Simulation summary

r2SCAN gives Zn at the Σ5 (001) twist grain boundary in fcc Ir (area per solute atom of 0.74 nm²) (remark: only its sign was checked against measurements) a Rice-Wang change in the work of separation per solute atom (negative if embrittling) (solute at its most stable site on either fracture surface) of -0.86 eV and a change in the work of separation per area (solute at its most stable site on either fracture surface) of -0.19 J/m².